Computed values

Task: estimate the scalar-relativistic r2SCAN result for a free pair of neutral palladium and lanthanum atoms (lowest-energy spin-unrestricted solution found).
Answer: net number of unpaired spins at a separation of 0.8 Å 3, net number of unpaired spins at a separation of 0.9 Å 1, net number of unpaired spins at a separation of 1 Å 1, net number of unpaired spins at a separation of 1.1 Å 1, net number of unpaired spins at a separation of 1.2 Å 1 and net number of unpaired spins at a separation of 1.3 Å 1

Q: What does RPBE//rev-vdW-DF2 give for an atomic Br adlayer on Si-terminated hexagonal MoSi2(10-11) (slab area 1.07 × 10⁻¹⁴ cm² per cell) (remark: not checked against measurements)?
A: The average formation energy per adsorbate at a coverage of 0.9 nm⁻², relative to gas-phase Br2 is -1.41 eV, the average formation energy per adsorbate at a coverage of 2.8 nm⁻², relative to gas-phase Br2 is -1.29 eV and the average formation energy per adsorbate at a coverage of 3.7 nm⁻², relative to gas-phase Br2 is -1.27 eV.

Q: What does RPBE//r2SCAN+rVV10 give for the reaction Hthd → C11H19O2* + H* (by C-H scission; Hthd = 2,2,6,6-tetramethyl-3,5-heptanedione (enol)) on bare Ru(0001) (1.57 nm² cell) (remark: r2SCAN+rVV10 missed its lab check on barriers)?
A: The activation energy E_a referenced to the adsorbed state is 0.57 eV and the E_TS relative to the separated reactants is 1.73 eV.

Q: What does r2SCAN+rVV10 give for the band of the wag of SiH2 bonded to two Si (2 modes per cell) at the reacting site before the step H* + H* → H2(g) (with both atoms from the first of two neighbouring top atoms that aren't dimerised (SiH-H and SiH-H); each site atom also has an outer H) on (2×1) phase of H-covered Si(001) (computational cell 2.4 nm² in area) (remark: not checked against measurements; this method's intensities are noisy on Si and Ge, and weak ones by twofold or more)?
A: The IR intensity per cell with the field normal to the surface is 0.3 km/mol.